| Crystal | Case | Functional | Result |
|---|---|---|---|
| ZB GaN containing 25% calcium and 25% germanium (cation basis) | zero stress, one Ga<sub>24</sub>Ca<sub>12</sub>Ge<sub>12</sub>N<sub>48</sub> special quasirandom structure (SQS) | r²SCAN+rVV10 | ECN(Ga) 3.8; mean bond distance of Ga to its bonded neighbours 1.957 Å; ECN(Ge) 3.8; mean bond distance of Ge to its bonded neighbours 1.884 Å; ECN(Ca) 3.9; mean bond distance of Ca to its bonded neighbours 2.257 Å |
| ZB GaN containing 6.25% magnesium and 2.08% molybdenum (cation basis) | zero stress, one Ga<sub>44</sub>Mg<sub>3</sub>MoN<sub>48</sub> special quasirandom structure (SQS) | r²SCAN+rVV10 | ECN(Ga) 4.0; mean bond distance of Ga to its bonded neighbours 1.945 Å; ECN(Mg) 3.9; mean bond distance of Mg to its bonded neighbours 2.038 Å; ECN(Mo) 4.0; mean bond distance of Mo to its bonded neighbours 1.866 Å |
| (Zn, Ge) co-doped layered hexagonal GaN with 4.17% Zn and 4.17% Ge on the cation sites, layers held flat | zero stress, one Ga<sub>44</sub>Zn<sub>2</sub>Ge<sub>2</sub>N<sub>48</sub> special quasirandom structure (SQS) | r²SCAN+rVV10 | ECN(Ga) 3.5; mean bond distance of Ga to its bonded neighbours 1.934 Å; ECN(Zn) 3.3; mean bond distance of Zn to its bonded neighbours 1.980 Å; ECN(Ge) 4.0; mean bond distance of Ge to its bonded neighbours 1.908 Å |
| (Zn, Zr) co-doped layered hexagonal GaN with 16.7% Zn and 16.7% Zr on the cation sites, layers held flat | epitaxially strained to the (0001) plane of the wurtzite phase at 0% biaxial strain, single Ga<sub>32</sub>Zn<sub>8</sub>Zr<sub>8</sub>N<sub>48</sub> SQS | r²SCAN+rVV10 | ECN(Ga) 3.1; mean bond distance of Ga to its bonded neighbours 1.869 Å; ECN(Zn) 3.1; mean bond distance of Zn to its bonded neighbours 1.925 Å; ECN(Zr) 4.0; mean bond distance of Zr to its bonded neighbours 2.050 Å |